Computed values

## the reaction CH3O* → CH3* + O* on Sc/Si-terminated ScSi(010) (axes c < a < b)
harmonic transition-state theory on rev-vdW-DF2 results
remark: this method missed its lab check on barriers
log₁₀ of the forward rate constant kf (s⁻¹) at 200 °C: -3.1
log₁₀ of the forward rate constant kf (s⁻¹) at 300 °C: -0.2
log₁₀ of the forward rate constant kf (s⁻¹) at 400 °C: 1.9

## Si-terminated fluorite NiSi2(111) with one surface Si vacancy per cell, cleaved so that the top layer lies 0.78 Å above the next layer, (Ni), surface cell of 151 Å²
LAK + Boltzmann transport results
remark: the same calculation in r2SCAN missed its lab check on pure metals
1 - p (0 for a specular surface): 0.607
dρ/d(1/t) per surface in the thick-film limit: 19.03 μΩ cm nm
σd (diffuse scattering, per defect): 14.6 Å²
added resistivity × thickness versus the clean surface, scaled to one defect per nm²: 4.58 μΩ cm nm

## OH adlayer on Mo/Si-terminated t-MoSi₂(110), 1.25 nm² of surface per periodic cell
r2SCAN+rVV10//rev-vdW-DF2 results
remark: not checked against measurements; at best metastable in rev-vdW-DF2; lies above a mixture of thinner and denser layers in rev-vdW-DF2
mean energy of formation per adsorbate from H₂O(g) and H₂(g) at 12.0 per nm²: -0.70 eV

## S-site Sn in free-standing 1T-HfS₂ single layer
hybrid DFT (HSE06) results
remark: depends on the cell's size; not checked against measurements
formation energy when neutral (from α-Sn and α-S): 4.57 eV

## (101) surface of α-cristobalite SiO₂ with a single-silanol density of 4.9 nm⁻², Hf atom (in C12H15HfO; bonded to O and 10 C, and to O of the surface) of the adsorbed product of the step O-Hf(MeCp)2(OMe)* + H2O + H2O → O-Hf(MeCp)2(OH)* + MeOH + H2O (earlier: Hf(MeCp)2Me(OMe) binds at O-H and loses Me as CH4), surface coverage 0.61 nm⁻²
r2SCAN ΔSCF on r2SCAN+rVV10 geometries results
remark: its lab check passed, but had no case like this; its calibration, in a metal, may not carry over; the product may have lower forms; less sure for a transition metal in a compound
Hf 4f7/2 XPS peak position on a binding-energy scale zeroed at the adsorbate-free surface's vacuum level and calibrated with one measured line: 21.95 eV

## the reaction CH3C(CH2)NC* → CH2C(CH2)NC* + H* on Ni/Si-terminated NiSi(111)
harmonic transition-state theory on RPBE//rev-vdW-DF2 results
remark: the surface itself rearranges; the barrier may be far too high, as the path may not begin at the reactant's lowest pose
log₁₀ of the forward rate constant kf (s⁻¹) at 200 °C: 0.2
log₁₀ of the forward rate constant kf (s⁻¹) at 300 °C: 2.5
log₁₀ of the forward rate constant kf (s⁻¹) at 400 °C: 4.1

## gas-phase reaction ZnClI → ZnI + Cl
a collision-limit estimate on r2SCAN-D4//PBE0-D3(BJ) results
remark: not checked against measurements
log10(k∞,max/s⁻¹) at 200 °C: -29.5
log10(k∞,max/s⁻¹) at 300 °C: -21.4
log10(k∞,max/s⁻¹) at 400 °C: -15.7

## gaseous SH(NEt2), name: (diethylamido)hydridosulfur
PBE0-D3(BJ)//ωB97X-D3(BJ) results
remark: not checked against measurements
IE_v: 8.74 eV
adiabatic IE: 7.40 eV
AEA to a weakly bound anionic complex of fragments: 0.27 eV
anion VDE (anion is a weakly bound complex of fragments): 2.57 eV

## Al₂O₃, lattice Al atom given an initial recoil energy, corundum phase, site bonded to 6 oxygen atoms, 190-atom box at 0 K, one simulation with 56.3 eV transferred to the atom, knock-on in the [1 -0.81 -0.19 -0.49] direction, 39° from head-on with a bonded neighbor, initial line of flight missing the aluminum atom 3.1 Å ahead by 0.7 Å
RPBE on r2SCAN geometries results
remark: not checked against measurements
trajectory's peak potential energy above that of the defect-free crystal: 38.66 eV

## bare Mo(110) surface, ordered monolayer of the sulfonic acid C4H10O3S (R-SO3H → RSO3* + ½ H2, R = butyl), 4.09 molecules/nm², 2 per cell
rev-vdW-DF2 results
remark: this kind of calculation missed its lab check
SAM thickness (uncoated surface's top atom to molecules' top atom, H atoms excluded): 7.1 Å

## 4H-SiC(0001), with one H on each top Si atom, after adsorbing 2.0 O per nm², removal of one surface atom as CO2(g), 0.98 nm² cell
r2SCAN+rVV10 results
remark: not checked against measurements; a rebuilt layer, which a real surface needn't reach; an upper bound; on the hexagonally stacked one of this polytype's two terraces
removal energy of the most easily removed site found, with surface species providing any ligands: 7.54 eV

## reaction cyclo[CH2CH2CH2CH2CH2CH]* → cyclo[CH2CH2CH2CH2CHCH]* + H* on Si-terminated C49-TiSi2(021) (axes a < c < b)
r2SCAN+rVV10//rev-vdW-DF2 results
remark: the same calculation in rev-vdW-DF2 missed its lab check
activation energy (Ea) relative to the adsorbed reactant state: 1.45 eV

## reaction CClBrI(g) + e⁻ → CBrI⁺(g) + Cl(g) + 2e⁻
ωB97M-V//ωB97X-D3(BJ) results
remark: not checked against measurements
thermochemical reaction threshold ΔE(0 K): 11.55 eV

## Ir (fcc) sigma-9 (221)[1-10] symmetric tilt boundary containing S, 0.89 nm² per solute atom
RPBE results
remark: only its sign in r2SCAN was checked against measurements
change in Griffith work of interfacial separation per solute atom (Rice-Wang, negative if embrittling), solute kept at the site where cleavage finds it: -2.33 eV

## clean Cu(111) surface, reaction Hf(MeCp)2Me(OMe) → Hf(MeCp)2(OMe)* + Me* (Hf(MeCp)2Me(OMe) = methoxo(methyl)bis(methylcyclopentadienyl)hafnium) at a full inhibitor layer of aniline (bound by aniline → C6H6N* + ½ H2; 5.4 per nm²), less one molecule per cell,, at a gas pressure of 10 Pa, in a 1.48 nm² simulation cell
transition-state theory on r2SCAN+rVV10 results
remark: not checked against measurements; a lower path may exist; a surface atom is drawn up, over an unknown barrier; from a constrained structure, not a true saddle; with estimated vibrations
log10(ν / s⁻¹) of the reaction out of the adsorbed state at 250 °C: 11.6
log10 of the first-order rate constant for reaction of the adsorbed species, in s⁻¹, at 250 °C: -11.2

## gas-phase dissociative ionization e⁻ + nBuNH2 → NH2CH2CH2⁺ (rearranged) + C2H5 + 2 e⁻, parent molecule: butylamine
ωB97M-V//ωB97X-D3(BJ) results
thermochemical reaction threshold ΔE(0 K): 8.90 eV

## gaseous ZrF4(NH3), name: amminetetrafluorozirconium
ωB97X-D3(BJ) results
Zr–F distance (center to ligand): 1.923 Å
internuclear separation R(Zr–N): 2.449 Å
F-Zr-F bond angle (min.): 100 degrees
widest F–Zr–F angle: 117 degrees
θ_min(F–Zr–N): 80 degrees
maximum bond angle θ(F-Zr-N): 180 degrees

## a-InZnO (In:Zn = 1:5), O atom (bonded to 1 In and 3 Zn; 2.68 Å from the defect) at interstitial H (charge +1; as a hydroxyl; nearest metals Zn at 2.4 Å, Zn at 2.5 Å, Zn at 2.6 Å, Zn at 2.6 Å and Zn at 2.7 Å)
DFT (r2SCAN) results
remark: such values missed their lab check; a learned potential made the glass; includes a lasting rearrangement of the glass
C_Q (e²qQ/h) of ¹⁷O: 4.31 MHz
EFG asymmetry parameter η: 0.47

## SiO₂ on the (001) surface of relaxed Si₀.₅Ge₀.₅, O atom (bonded to 2 Si at 1.63 to 1.67 Å with an angle of 117°; 3.1 Å from the defect's centre; 0.4 Å into the amorphous SiO2 from the interface) at a Ge dangling bond (backed by two Si and one Ge) (charge +1; 1.7 Å into the Si0.5Ge0.5 from the interface) in a stack
PBEsol ΔSCF on HSE06 geometries results
remark: atoms' shifts narrowly missed their lab check; one small model of the interface; the alloy is an ordered stand-in; a final state kept from drawing electrons into an empty level
O 1s BE shift (reference: mean peak position inside the amorphous SiO₂, defect absent): -0.94 eV
O 1s ΔBE (initial-state part, ref. mean BE inside a-SiO₂ without the defect): 0.34 eV
final-state contribution to the O 1s core-level shift relative to the mean line inside defect-free amorphous SiO₂: -1.28 eV

## gaseous Ta(NEtMe)3, name: tris(ethylmethylamido)tantalum
r2SCAN-D4//ωB97X-D3(BJ) results
ΔE(singlet → triplet) excluding zero-point energy: 0.07 eV

## BN (F-43m, no. 216), O_N at the (111) CTB, rotational twin, defect charge q = +1
DFT (r2SCAN) results
remark: not checked against measurements
dopant segregation energy at the site closest to the fault plane, taken from the side of the polar fault with the lower dopant energy, negative values meaning segregation is favored: -0.028 eV

## Al₅W (P6₃22, no. 182), single-crystalline, (10-10) top surface, in-plane current with I ⟂ [-12-10], specularity parameter p = 0 at all surfaces
r2SCAN + a Boltzmann size-effect model results
remark: not checked against measurements; its bulk resistivity comes from a calculation that missed its lab check
square-wire resistivity at 295 K and 5 nm linewidth: 92.6 μΩ·cm
square-wire resistivity at 295 K and 10 nm linewidth: 52.1 μΩ·cm
square-wire resistivity at 295 K and 20 nm linewidth: 31.8 μΩ·cm

## SrHg (Pm-3m), r2SCAN structure
LAK results
ballistic conductance per unit area across the (001) plane: 0.497 ×10¹⁵ S/m²
ballistic conductance per unit area across the (110) plane: 0.556 ×10¹⁵ S/m²
ballistic conductance per unit area across the (111) plane: 0.589 ×10¹⁵ S/m²

## TiN(111), with a full layer of O in the places of the next N, and H on one O in three, carrying the product of O-H* + RuCp2 → O-Ru(C5H5)* + CpH, reaction Ru(C5H5)* + H2 → RuH* + CpH, cell footprint 0.93 nm²
optB88-vdW//r2SCAN+rVV10 results
remark: not checked against measurements; a higher saddle may lie on the way; an unconfirmed saddle; its electronic state is in doubt; the saddle covers only an earlier part of the step
transition-state energy relative to the adsorbed state: 1.95 eV
saddle-point energy relative to the isolated reactants: 1.82 eV